Computed values

Crystal; Case; Functional; Length of the shortest oxygen–silicon bond [angstrom]; Longest O–Si bond [angstrom]; r(O_surf–Al_ads) [angstrom]
F-terminated α-cristobalite SiO2(101) (4.9 F/nm²); "surface O atom (bonded to 2 Si, and to Al of the adsorbate; 1.3 Å below the adsorbate-free surface's top heavy atom) beside intact adsorbed AlMe2(OiPr), surface concentration Γ = 0.61 nm⁻²"; r2SCAN+rVV10; 1.63; 1.89; 1.88